At the r²SCAN level, CaPd2Sn (space group Pmmn) shows an absorption of a small sphere in water (400 to 700 nm) of 29 μm²/μm³ and an absorption of a small sphere in water (700 to 1350 nm) of 4.5 μm²/μm³.

At the r²SCAN level, ScNi2In2 (space group P4/nmm) shows an absorption of a small sphere in water (400 to 700 nm) of 17 μm²/μm³ and an absorption of a small sphere in water (700 to 1350 nm) of 5.7 μm²/μm³.

According to r²SCAN, SrPd3Bi2 (space group C2/m) has an absorption of a small sphere in water (400 to 700 nm) of 20 μm²/μm³ and an absorption of a small sphere in water (700 to 1350 nm) of 7.0 μm²/μm³.

According to r²SCAN+rVV10, TaPt2Se3 (space group P2_1/m) has an absorption of a small sphere in water (400 to 700 nm) of 11 μm²/μm³ and an absorption of a small sphere in water (700 to 1350 nm) of 5.6 μm²/μm³.